First-principles data

We ran PET-MAD-S 1.6 (machine-learned potential) on In5AlP6 [P-4m2, #115] and found that its c44 is 43.90 GPa, its ν_VRH is 0.290, its theoretical Vickers hardness (H_v, empirical model) is 4.905 GPa, its polycrystalline longitudinal sound velocity is 5.003 km/s, its polycrystalline transverse sound velocity is 2.719 km/s and its Debye temperature from elastic constants is 309.7 K.